First-principles data

When S6Sn2Ti (space group No. 12) is calculated with PBE+D3(BJ), the formation energy from the elements is -0.8 eV per atom. When LiAg3Mg2C4O12 (space group P1) is calculated with r2SCAN+rVV10 (remark: doubtful: it includes the strain energy of another functional's geometry), the formation energy from the elements is -1.6 eV per atom. When Al5Cu4Fe (space group No. 123) is calculated with PET-OMat-S (machine-learned potential), the formation energy from the elements is -0.2 eV per atom. When a nanosheet of SSb4Se2Te3 (space group No. 8) (1 layer) is calculated with PET-MAD-S 1.6+D3(BJ) (machine-learned potential), the formation energy from the elements is -0.2 eV per atom. We ran MACE-MPA-0 (machine-learned potential) on Nb4C3N (space group P-6m2) and found that its formation energy from the elements is -0.4 eV per atom. When InGa3As4 (space group P3m1) is calculated with DFT (r2SCAN), the formation energy from the elements is -0.4 eV per atom. When Cd2Cs3F9Pb (space group No. 164) is calculated with PW91, the formation energy from the elements is -2.7 eV per atom. When Hg3Se5TeZn3 (space group No. 156) is calculated with DFT (r2SCAN), the formation energy from the elements is -0.5 eV per atom. We ran DFT (LDA) on corundum-type In2O3 (space group R-3c) and found that its formation energy from the elements is -1.9 eV per atom. As measured, In2O3 (R-3c) has a formation enthalpy of -925.92 kJ/mol, or -1.9193 eV/atom (α, 298 K). We ran PET-OMAD-S (machine-learned potential) on hexagonal GePd2 and found that its formation energy from the elements is -0.6 eV per atom. We ran PET-MAD-S 1.6+D3(BJ) (machine-learned potential) on BiSb3Te6 (space group No. 6) and found that its formation energy from the elements is -0.2 eV per atom. When Ag2CuNiIn8 (space group P422) is calculated with DFT (LDA) (remark: doubtful: it includes the strain energy of another functional's geometry), the formation energy from the elements is -0.1 eV per atom. When AlGa2In2P5 (space group No. 44) is calculated with DFT (LDA) (remark: doubtful: it includes the strain energy of another functional's geometry), the formation energy from the elements is -0.4 eV per atom. We ran DFT (LDA) on Ge2SSe2Sn2Te (space group No. 6) and found that its formation energy from the elements is -0.3 eV per atom. When V3Ga (space group Cmmm) is calculated with PW91, the formation energy from the elements is -0.1 eV per atom. We ran MACE-MPA-0 (machine-learned potential) on GeHfRh (space group No. 189) and found that its formation energy from the elements is -0.9 eV per atom. We ran PET-OMat-S (machine-learned potential) on Ni3Fe4Pd2Co3 (space group P321) and found that its formation energy from the elements is 0.0 eV per atom. We ran DFT (LDA) on Cr5Si2V (space group No. 115) (remark: doubtful: it includes the strain energy of another functional's geometry) and found that its formation energy from the elements is -0.4 eV per atom. We ran DFT (PBEsol) on Bi2GePbTe5 (space group No. 1) and found that its formation energy from the elements is -0.2 eV per atom. We ran DFT (PBEsol) on Ti4Ta2HfVSi8 (space group Cmmm) and found that its formation energy from the elements is -0.5 eV per atom. We ran PET-OMat-S (machine-learned potential) on Ge9N16Si3 (space group No. 1) (remark: doubtful: the cell isn't fully relaxed) and found that its formation energy from the elements is -0.4 eV per atom. We ran DFT (r2SCAN) on GeSiO4 (space group Cmmm) (remark: doubtful: it includes the strain energy of another functional's geometry) and found that its formation energy from the elements is -2.4 eV per atom. We ran DFT (PBE) on GeMoSi (space group No. 65) and found that its formation energy from the elements is -0.3 eV per atom. When Sn3SiS8 (space group C2) is calculated with DFT (PBE), the formation energy from the elements is -0.4 eV per atom.